When Ba₃Si₄As₆ in P2₁/m is calculated with r²SCAN+rVV10 shifted to the HSE06 gap, the RI (λ = 589 nm, ⊥ ab plane) is 3.57, the refractive index along the b axis at 589 nm is 3.66 and the real part of the refractive index for E ∥ a at 589 nm is 3.75.